Calculations on Mn6FeCo (P4/mmm, #123) with PBEsol (remark: doubtful) yield a unit-cell parameter a of 4.925 Å and a c of 3.448 Å.
Calculations on a slab model of the (100) surface of CaIr2GaSi (about 8 Å thick, orientation given in the ordered crystal's axes, with strontium in place of the outermost calcium) with PBEsol yield a vacuum work function of 3.9 eV.
With TASK, we obtain for a La-on-Ba substitution (La_Ba) (14-fold site) in Ba5P4 (Cmce, #64) (site fraction 1/20) a total spin moment ms of the cell of 1 Bohr magnetons and a largest on-site spin moment of 0.146 Bohr magnetons.
With LDA, we obtain for Zn2HgS3 (Cmc2_1, #36) a calculated VBM–CBM gap of 0.9 eV.